crystal; space group; system; functional; remark; IP [eV]
K2H7P3O9; P-1, No. 2; (010)-oriented surface, terminated by H over KH, from the bulk band edges; HSE06; -; 7.40
BaLa2NiO5; Immm, No. 71; (100)-oriented surface, terminated by BaLa2NiO5 over BaLa2NiO5, from the bulk band edges; r2SCAN+U; -; 3.78
CaBiS2F; P4/nmm, No. 129; (001)-oriented surface, terminated by S over Bi, from the bulk band edges; HSE06; -; 5.27
CuGaTeSe; Cc, No. 9; (110)-oriented surface, terminated by Cu over Te, from the bulk band edges; r2SCAN+rVV10; -; 4.89
Ba4P2O; Cmce; (110) surface, ending in half a plane of O over P, from the bulk band edges; r2SCAN+rVV10; -; 3.07
melilite-type Sr2CoGe2O7; -; (100)-oriented surface, terminated by O over Sr, from the bulk band edges; r2SCAN+U; -; 6.01
Ba3Sn2P4; P21/c, No. 14; (10-1)-oriented surface, terminated by Sn over P, from the bulk band edges; HSE06; -; 4.01
K3Ho(PO4)2; P21/m, No. 11; (001)-oriented surface, terminated by O over K, from the bulk band edges; r2SCAN; 4f levels left out; 4.65